Computed values

compound; space group; system; theory; remark; lattice relaxation energy in charge state +1, starting from the relaxed structure of charge state 0 [eV]; Huang–Rhys factor in charge state +1, starting from the geometry of charge state 0; effective phonon energy at charge +1, +1/0 configuration coordinate [meV]; lattice relaxation energy in charge state 0, starting from the relaxed structure of charge state +1 [eV]; Huang–Rhys factor in charge state 0, starting from the geometry of charge state +1; effective phonon energy at charge 0, +1/0 configuration coordinate [meV]
α-Al2O3; R-3c; C on Al's site, net spin 0 μB at charge +1 and 1 μB at charge 0; DD-r2SCAN; such values missed their lab check; 2.35; 26; 86; 1.99; 23; 81